DFT results

## monoclinic TaV2C2 [C2/c]
AM05 results
density of states within about 0.2 eV of the Fermi energy: 0.562 states/eV per atom

## rhombohedral FeMgCl6 [R-3]
BLYP results
remark: doubtful: the average over energy may be far from the value at the Fermi level itself, and can even change the other way
density of states within about 0.2 eV of the Fermi energy: 0.663 states/eV per atom
electron spin polarization in an energy window around EF: 89.16 %

## monoclinic Ru3CoW [Cm]
r2SCAN results
density of states within about 0.2 eV of the Fermi energy: 0.939 states/eV per atom

## orthorhombic NiIrSr [Imma], -0.8% uniaxial deformation along [100]
PBEsol results
density of states within about 0.2 eV of the Fermi energy: 0.692 states/eV per atom
strain energy: 0.442 meV per atom
axial stress under uniaxial loading (tensile positive): -1.342 GPa

## trigonal PdPt2Se6 [P-31m], +1.5% shear deformation between [11-20] and [1-100]
r2SCAN+D3(BJ) results
density of states within about 0.2 eV of the Fermi energy: 0.237 states/eV per atom
strain energy: 0.830 meV per atom
σ_shear: 0.868 GPa

## PtRh3Al4 [Im-3m]
r2SCAN results
density of states within about 0.2 eV of the Fermi energy: 0.502 states/eV per atom

## cubic Bi2SnCd [Fm-3m], under 3 GPa
PBEsol+D3(BJ) results
density of states within about 0.2 eV of the Fermi energy: 0.562 states/eV per atom
average Fermi velocity: 8.883 10⁵ m/s

## rhombohedral GaHf6N [R-3]
r2SCAN results
density of states within about 0.2 eV of the Fermi energy: 0.686 states/eV per atom

## trigonal BiIn2Au2 [P-3m1], fixed Au2In2Sb cell
LDA results
remark: doubtful: the k-mesh, or the interpolation on it, may be too coarse
density of states within about 0.2 eV of the Fermi energy: 0.381 states/eV per atom

## trigonal ZrSn2Se5Te [P3m1]
r2SCAN results
density of states within about 0.2 eV of the Fermi energy: 0.133 states/eV per atom

## MoNi3 [P63/mmc]
TM results
density of states within about 0.2 eV of the Fermi energy: 1.045 states/eV per atom

## hexagonal Bi2NiNb6 [P-62m], fixed Mn6NiBi2 cell
LDA results
remark: doubtful: it relaxed to a cell whose proportions differ from the given one's by over 8%
density of states within about 0.2 eV of the Fermi energy: 0.855 states/eV per atom

## rhombohedral Al3HfC3Si [R3m]
mBEEF results
density of states within about 0.2 eV of the Fermi energy: 0.435 states/eV per atom

## cubic AlFe2Hf [Fm-3m], -2% uniaxial deformation along [110]
r2SCAN results
density of states within about 0.2 eV of the Fermi energy: 0.911 states/eV per atom
average Fermi velocity: 2.050 10⁵ m/s
electron spin polarization in an energy window around EF: -90.64 %
largest local magnetic moment (spin contribution): 0.616 μB
strain energy: -3.977 meV per atom
axial stress under uniaxial loading (tensile positive): -5.261 GPa

## cubic PbNi2Dy [Fm-3m]
LDA results
density of states within about 0.2 eV of the Fermi energy: 2.675 states/eV per atom
average Fermi velocity: 1.190 10⁵ m/s
electron spin polarization in an energy window around EF: -71.96 %
largest local magnetic moment (spin contribution): 5.183 μB

## tetragonal Zn5CoZr [P4/mmm], -1.6% biaxial strain parallel to (001)
r2SCAN results
density of states within about 0.2 eV of the Fermi energy: 0.652 states/eV per atom
strain energy: 2.171 meV per atom
⟨σ∥⟩ (tension positive): -1.062 GPa

## hexagonal Lu3O [P6_3/mcm], fixed Sc3O cell
LDA results
density of states within about 0.2 eV of the Fermi energy: 0.816 states/eV per atom

## tetragonal NiUP2 [P4/nmm], +0.5% biaxial strain parallel to (001)
PBEsol results
density of states within about 0.2 eV of the Fermi energy: 1.270 states/eV per atom
electron spin polarization in an energy window around EF: 64.13 %
largest local magnetic moment (spin contribution): 1.040 μB
strain energy: 0.469 meV per atom
⟨σ∥⟩ (tension positive): 1.031 GPa

## trigonal CuNi2 [P-3m1], +1.5% (0001) biaxial strain, out-of-plane dimension fixed
PBEsol results
density of states within about 0.2 eV of the Fermi energy: 1.395 states/eV per atom
average Fermi velocity: 2.394 10⁵ m/s
electron spin polarization in an energy window around EF: -69.30 %
largest local magnetic moment (spin contribution): 0.457 μB
MAE (positive for easy axis): -0.075 meV per atom
MAE per unit volume (positive for easy-axis anisotropy): -1.096 MJ/m³

## trigonal NiPtRu4 [P3m1]
LDA results
density of states within about 0.2 eV of the Fermi energy: 1.015 states/eV per atom

## tetragonal Bi2CuLu [P4/nmm]
AM05 results
density of states within about 0.2 eV of the Fermi energy: 0.332 states/eV per atom

## tetragonal IrRhSrGe2 [I-4m2], +1.5% (110) biaxial strain, out-of-plane dimension fixed
r2SCAN results
density of states within about 0.2 eV of the Fermi energy: 0.248 states/eV per atom
strain energy: 5.429 meV per atom
⟨σ∥⟩ (tension positive): 3.106 GPa

## rhombohedral Pt2NiCo2 [R3m]
HSE06 results
density of states within about 0.2 eV of the Fermi energy: 0.458 states/eV per atom
electron spin polarization in an energy window around EF: -46.30 %
largest local magnetic moment (spin contribution): 2.353 μB

## PdNi2Ge4 [R-3m]
GAM results
density of states within about 0.2 eV of the Fermi energy: 0.351 states/eV per atom

## monoclinic Sb2RuFeO6 [Cm], -3% uniaxial deformation along [100]
r2SCAN results
density of states within about 0.2 eV of the Fermi energy: 0.285 states/eV per atom
electron spin polarization in an energy window around EF: -99.82 %
largest local magnetic moment (spin contribution): 4.051 μB
strain energy: 4.060 meV per atom
axial stress under uniaxial loading (tensile positive): -3.004 GPa

## tetragonal Co3RhTi4 [P4/mmm]
PBEsol results
density of states within about 0.2 eV of the Fermi energy: 1.159 states/eV per atom
electron spin polarization in an energy window around EF: -0.06 %
largest local magnetic moment (spin contribution): 0.503 μB

## tetragonal PdTi5 [P4/mmm], +1.6% uniaxial deformation along [001]
LAK results
density of states within about 0.2 eV of the Fermi energy: 1.020 states/eV per atom

## CaCdZnSi2 [I-4m2]
SCAN results
density of states within about 0.2 eV of the Fermi energy: 0.228 states/eV per atom

## trigonal Pt2TiS2Se4 [P3m1]
LDA results
density of states within about 0.2 eV of the Fermi energy: 0.277 states/eV per atom

## hexagonal FeScSb [P6_3mc]
r2SCAN results
density of states within about 0.2 eV of the Fermi energy: 0.534 states/eV per atom
electron spin polarization in an energy window around EF: -80.25 %
largest local magnetic moment (spin contribution): 2.252 μB

## tetragonal AlAg3S4 [I-42m]
r2SCAN results
density of states within about 0.2 eV of the Fermi energy: 0.743 states/eV per atom

## hexagonal PbCuLa [P6_3mc], -1.5% biaxial strain parallel to (10-10)
vdW-DF-cx results
density of states within about 0.2 eV of the Fermi energy: 0.204 states/eV per atom